Simulation summary

CoIrGeSi (space group Pmn2₁); PET-OMat-S (machine-learned potential) (remark: doubtful: it relaxed to a cell whose proportions differ from the given one's by over 8%); incompressibility 173 GPa